monoclinic ZrTe3(001) on top of body-centered cubic Ta(110) | r2SCAN+rVV10 | work of separation 1.91 J m⁻² | d_min (film–substrate) 2.78 Å | contact potential across the interface -0.0375 eV
tetragonal VNi3(001) on top of oP10-CrB4(101) | r2SCAN+rVV10 | work of separation 4.75 J m⁻² | d_min (film–substrate) 1.98 Å | contact potential across the interface -0.494 eV
H-phase Ti2AlN(0001) on top of tetragonal AgGaS2(103) | r2SCAN+rVV10 (remark: this method failed a lab check: work of separation) | work of separation 3.44 J m⁻²
Pm-3n V3Si(111) on P63/mmc Al5C3N(0001) | r2SCAN+rVV10 (remark: this method failed a lab check: work of separation) | work of separation 2.87 J m⁻²